{"compound": "InMe3 adsorbed on bare α-Al2O3(0001)", "system": "coverage 0.73 per nm², reacted: split into InCH3 (on O) and 2 × CH3 (on Al), 2 In-C bonds opened", "method": "RPBE-D3//r2SCAN+rVV10", "remark": "not checked against measurements; other products may be lower", "reactive adsorption energy from the gas (negative if exothermic) [eV]": -2.72}
{"compound": "(Ca, O)-codoped rock-salt AlN with 8.33% of the cations replaced by Ca and 8.33% of the anions by O", "system": "fully relaxed, single Al44Ca4N44O4 SQS", "method": "r2SCAN+rVV10", "effective coordination number of Al": 5.8, "mean bond length of Al [Å]": 2.027, "effective coordination number of Ca": 6.0, "mean bond length of Ca [Å]": 2.232, "effective coordination number of N": 5.8, "mean bond length of N [Å]": 2.036}
{"compound": "substitutional Al_Si in the a-SiO2-based stack between TaN(001) electrodes, O excess 4.0 nm⁻²", "system": "2.4 Å from the outer electrode plane, interface 1, nearest neighbours 4 O, 8.0×10¹³ per cm²", "method": "r2SCAN", "remark": "one site in one model; the defect moves or rebonds away from this site; includes another atom's leaving its site; only its sign was checked against measurements", "shift of the electron barrier (positive if the effective work function rises) [eV]": 0.38}
{"compound": "amorphous InGaZnO4 of low density (5.24 g/cm³)", "system": "O atom (bonded to 1 In, 1 Ga and 1 Zn; 3.39 Å from the defect) at an O vacancy (charge 0; the missing O was bonded to 2 In, 1 Ga and 1 Zn; nearest metals Ga at 1.6 Å, Zn at 1.7 Å, In at 2.5 Å, In at 3.2 Å and Ga at 3.8 Å)", "method": "r2SCAN", "remark": "not checked against measurements; a learned potential made the glass; with the core hole its sign may differ", "initial-state O 1s binding-energy shift (relative to its element's mean in the defect-free film) [eV]": -0.29, "initial-state O 1s binding-energy shift (relative to the same atom without the defect) [eV]": -0.42}
{"compound": "gas-phase reaction Sn(NMe2)(OH)3 → Sn(OH)3 + NMe2", "method": "a collision-limit estimate on ωB97M(2)//PBE0-D3(BJ)", "remark": "not checked against measurements", "log10 of an upper bound on the high-pressure rate constant in s⁻¹ (200 °C)": -8.7, "log10 of an upper bound on the high-pressure rate constant in s⁻¹ (300 °C)": -3.8, "log10 of an upper bound on the high-pressure rate constant in s⁻¹ (400 °C)": -0.4}
{"compound": "Si substituting for Mo at the coincidence interface of tetragonal MoSi2(110) with TiN(001)", "system": "one antisite atom per 1.06 nm², 6:12 coincidence of surface cells, 1.7° rotation, TiN strained by 2.7% and -3.8%", "method": "r2SCAN", "remark": "this method missed its lab check; an idealized interface, with no sites tried inside the TiN", "Rice-Wang change in the work of separation per antisite atom (negative if embrittling) (antisite atom on the MoSi2 fracture surface) [eV]": -1.08, "change in the work of separation per area (antisite atom on the MoSi2 fracture surface) [J/m²]": -0.16}
{"compound": "isolated system of one neutral silicon atom and one neutral xenon atom", "system": "lowest state found, referenced to the free atoms", "method": "scalar-relativistic CCSD(T)", "remark": "not checked against measurements", "interaction energy (1.6 Å apart) [eV]": 17.86, "interaction energy (1.8 Å apart) [eV]": 8.499, "interaction energy (2 Å apart) [eV]": 3.986, "interaction energy (2.2 Å apart) [eV]": 1.824, "interaction energy (2.4 Å apart) [eV]": 0.787, "interaction energy (2.6 Å apart) [eV]": 0.293}
{"compound": "first transition state in the aqueous cleavage of the Si-N bond of Si(SiH3)(NH2)2-NHSiH3 (a cluster model of silicon-rich nitride) by water (helped by H3PO4)", "system": "3 further explicit waters, etchant at 1 mol/L, associative path; at this point: Si-O forms", "method": "ωB97M-V/SMD//B3LYP-D4", "Si-N Wiberg bond order (bond to the leaving group)": 0.76, "intrinsic atomic orbital charge on the central Si [e]": 1.33, "intrinsic atomic orbital charge on the leaving N [e]": -1.16, "Si-O Wiberg bond order (forming bond)": 0.12}
{"compound": "amorphous In-Ga-Zn oxide (In:Ga:Zn = 2:3:1)", "system": "O atom (neighbours Ga at 1.88 Å (which has 4 O), Zn at 1.94 Å (4 O), In at 2.33 Å (5 O); 1.53 Å from the defect) at an O vacancy (charge +2; the missing O was bonded to 2 In, 1 Ga and 1 Zn; nearest metals Ga at 1.7 Å, Zn at 2.1 Å, In at 2.4 Å, In at 2.5 Å and In at 3.5 Å)", "method": "LAK ΔSCF on r2SCAN geometries", "remark": "not checked against measurements; a learned potential made the glass; includes a lasting rearrangement of the glass; without the cell's charged background, about 0.2 eV higher per unit of positive charge", "core-level O 1s binding-energy shift (relative to its element's mean in the defect-free film) [eV]": 0.35}
{"compound": "M-phase (P21/c) Hf0.5Zr0.5O2 (100) film with 6 layers of metal ions and vacuum on both sides", "system": "Hf/Zr in alternate layers, double-sided adsorption, 1 H2O per side, cell area 27 Å²", "method": "one-shot HSE06 on r2SCAN+rVV10 orbitals and geometries", "remark": "not checked against measurements; sensitive to the arrangement of H; the k-mesh can miss a band edge", "electron affinity (from the bulk band edge, mean of both faces) [eV]": 2.20}
{"compound": "reaction 3 Rh(acac)3(g) + 8 SiH3Cl(g) → Rh3Si4(s) + 9 CH3CCH(g) + 4 SiCl2(g) + 63/8 CH2CO(g) + 9/4 CO2(g) + 12 H2(g) + 45/8 H2O(g)", "system": "acac: acetylacetonate", "method": "r2SCAN+rVV10//rev-vdW-DF2", "remark": "this method missed its lab check, putting depositions too far uphill", "electronic reaction energy [eV]": 31.65, "reaction free energy with each gas at 1 bar (200 °C) [eV]": 6.92, "reaction free energy with each gas at 1 bar (300 °C) [eV]": 2.33, "reaction free energy with each gas at 1 bar (400 °C) [eV]": -2.24}
{"compound": "atomic O adsorbed on Al-terminated θ-CuAl2(001)", "method": "r2SCAN+rVV10//rev-vdW-DF2", "remark": "the same calculation in rev-vdW-DF2 missed its lab check", "formation energy (against H2O(g) and H2(g)) [eV]": -2.21}